Crystal & Space group & Method & Effective mass m$_n$* for electrons 11° away from the c axis [m_e] & m$_e$*[010] [m_e] & Effective mass of electrons at an angle of 11° to the normal of the (100) plane [m_e] \\
\hline
monoclinic Cu1 Sc1 Te2 & C2/m & r²SCAN+rVV10 & 0.43 & 0.84 & 1.4 \\